Calculations on Fr2AgInF6 (Fm-3m) with r2SCAN yield an effective mass of electrons of 0.41 m0. Calculations on BiSnS2Cl (C2/m) with r2SCAN+rVV10 yield an effective mass of electrons of 0.36 m0. With r2SCAN, we obtain for LaCeH2Se2 (P-6m2) an effective mass of electrons of 1.40 m0. With r2SCAN+U, we obtain for spinel Co2GeO4 an effective mass of electrons of 0.39 m0. With r2SCAN+rVV10, we obtain for alpha-MgCl2 an effective mass of electrons of 0.38 m0. With r2SCAN+rVV10, we obtain for BaCdSbI (R-3m) an effective mass of electrons of 0.11 m0. With r2SCAN+U, we obtain for K2Mn3F8 (C2/m) an effective mass of electrons of 0.58 m0. With r2SCAN, we obtain for Na2ScInO4 (P2/m) an effective mass of electrons of 0.38 m0.